Simulation summary

Mg2CuNiGe2 (Ibam, #72), (010)-oriented surface, 12.3 Å film by DFT-PBEsol -> γ_surf 0.92 J/m^2
LaScO3 (P21/m, #11), (001)-oriented surface, 12.8 Å film by r2SCAN+rVV10 -> γ_surf 0.81 J/m^2
VTaNbC3 (I4mm), (110) surface, 6.5 Å film by DFT (r2SCAN) -> γ_surf 1.53 J/m^2
V2PdAgS4 (P-3m1, #164), (11-20)-oriented surface, 6.2 Å film by DFT-PBEsol -> γ_surf 1.20 J/m^2
Hf3Au2CuAl3 (P-62m), (10-10) surface, 5.8 Å film by DFT (r2SCAN) -> γ_surf 2.05 J/m^2
Sn2AsTe (R3m, #160), (11-20)-oriented surface, 8.2 Å film by hybrid DFT (HSE06) (remark: doubtful: it includes the strain energy of another functional's geometry) -> γ_surf 0.32 J/m^2
Sc3Ru2Au (P4/mmm, #123), (110)-oriented surface, 9.2 Å film by MACE-MPA-0 (machine-learned potential) -> γ_surf 1.51 J/m^2
Y8FeGa2 (C2/m), (110) surface, 9.5 Å film by DFT (LDA) (remark: doubtful: it includes the strain energy of another functional's geometry) -> γ_surf 1.13 J/m^2
3C-Ag, (311)-oriented surface, 12.2 Å film by PBEsol+D3(BJ) (remark: doubtful: it includes the strain energy of another functional's geometry) -> γ_surf 1.80 J/m^2; vs lab value: Ag (Fm-3m): mean surface energy = 1.14 J/m²
baddeleyite-type TaNO, (110)-oriented surface, 7.0 Å film by DFT (LDA) (remark: doubtful: it includes the strain energy of another functional's geometry) -> γ_surf 2.14 J/m^2
Ti3Co2Ga3 (P-62m, #189), (10-10)-oriented surface, 17.1 Å film by PET-OMat-S (machine-learned potential) -> γ_surf 2.06 J/m^2
Y4PdNi (C2/c, #15), (001)-oriented surface, 10.2 Å film by r2SCAN+rVV10 -> γ_surf 1.19 J/m^2
Ta2PdAl3 (P63/mmc), (10-10) surface, 8.9 Å film by PET-OMAD-S (machine-learned potential) -> γ_surf 2.21 J/m^2
Nb7Rh6 (R-3m), (10-11) surface, 13.3 Å film by r2SCAN+SOC (remark: doubtful: it includes the strain energy of another functional's geometry) -> γ_surf 2.63 J/m^2
RuAl2 (I4/mmm, #139), (101)-oriented surface, 5.9 Å film by MACE-MPA-0+D3(BJ) (machine-learned potential) -> γ_surf 2.51 J/m^2
K2MnCl4Br2 (I4/mmm, #139), (101)-oriented surface, 5.7 Å film by DFT-PBEsol -> γ_surf 0.07 J/m^2
NpAu2Si2 (I4/mmm, #139), (100)-oriented surface, 4.2 Å film by MACE-MPA-0 (machine-learned potential) -> γ_surf 0.96 J/m^2
Rh5In6 (Immm, #71), (001)-oriented surface, 6.8 Å film by r2SCAN+SOC (remark: doubtful: it includes the strain energy of another functional's geometry) -> γ_surf 1.13 J/m^2
Nb8Fe (Fmmm, #69), (010)-oriented surface, 9.7 Å film by HISS (remark: doubtful: it includes the strain energy of another functional's geometry) -> γ_surf 2.57 J/m^2
Pd2Ni (I4/mmm, #139), (100)-oriented surface, 4.1 Å film by DFT-PBEsol -> γ_surf 2.13 J/m^2
Au6CuAl2 (Fmmm, #69), (001)-oriented surface, 6.2 Å film by vdW-DF2 (remark: doubtful: it includes the strain energy of another functional's geometry) -> γ_surf 0.61 J/m^2
hexagonal U2N3, (0001)-oriented surface, 11.3 Å film by DFT (LDA) (remark: doubtful: it includes the strain energy of another functional's geometry) -> γ_surf 1.56 J/m^2
HfZr4CN4 (Imm2, #44), (010)-oriented surface, 6.8 Å film by hybrid DFT (HSE06) (remark: doubtful: it includes the strain energy of another functional's geometry) -> γ_surf 1.56 J/m^2
V2MoFe (Fm-3m, #225), (110)-oriented surface, 4.1 Å film by DFT (r2SCAN) -> γ_surf 2.92 J/m^2